4H-SiC, diffusion of the Sb_Si-Va_Si complex, path: the lowest for long-range travel within one plane, charge +1 by r²SCAN (remark: a rival form or path lies close; the supercell may bias an open shell's anisotropy; not checked against measurements) -> migration barrier at a hydrostatic volumetric strain of -1.5% 6.164 eV, migration barrier at a hydrostatic volumetric strain of +1.5% 5.683 eV, hopping barrier for (001) biaxial strain of -2% 6.611 eV, hopping barrier for (001) biaxial strain of +2% 5.281 eV, migration energy at -1% strain under uniaxial stress along [100], most favorable orientation 6.075 eV, migration energy at +1% strain under uniaxial stress along [100], most favorable orientation 5.835 eV
wurtzite AlN (P63mc), B migration by the vacancy mechanism, path: the lowest for long-range travel within one plane, on Al's site, paired with a vacancy of Al, charge -3 by r²SCAN (remark: a rival form or path lies close; not checked against measurements) -> migration barrier at a hydrostatic volumetric strain of -1.5% 1.988 eV, migration barrier at a hydrostatic volumetric strain of +1.5% 1.959 eV, hopping barrier for (001) biaxial strain of -2% 1.897 eV, migration energy at -1% strain under uniaxial stress along [100], most favorable orientation 1.965 eV, migration energy at +1% strain under uniaxial stress along [100], most favorable orientation 1.972 eV
cubic In2O3, diffusion of the Zn_In-Va_In complex, path: the lowest for long-range travel, charge -4 by r²SCAN (remark: the pair may not be bound; a rival form or path lies close; not checked against measurements) -> migration barrier at a hydrostatic volumetric strain of -1.5% 2.049 eV, migration barrier at a hydrostatic volumetric strain of +1.5% 1.952 eV, minimum hopping barrier among orientations at ε_biaxial = -2% in the (001) plane 1.796 eV, minimum hopping barrier among orientations at ε_biaxial = +2% in the (001) plane 1.760 eV, migration energy at -1% strain under uniaxial stress along [110], most favorable orientation 1.954 eV, migration energy at +1% strain under uniaxial stress along [110], most favorable orientation 1.961 eV
diamond-cubic Ge (Fd-3m), interstitial phosphorus (P_i) diffusion, path: the lowest for long-range travel, charge +1 by r²SCAN (remark: a rival form or path lies close; this method missed its lab check) -> migration barrier at a hydrostatic volumetric strain of -1.5% 0.368 eV, migration barrier at a hydrostatic volumetric strain of +1.5% 0.404 eV, minimum hopping barrier among orientations at ε_biaxial = -2% in the (001) plane 0.481 eV, minimum hopping barrier among orientations at ε_biaxial = +2% in the (001) plane 0.495 eV, migration energy at -1% strain under uniaxial stress along [110], most favorable orientation 0.382 eV, migration energy at +1% strain under uniaxial stress along [110], most favorable orientation 0.378 eV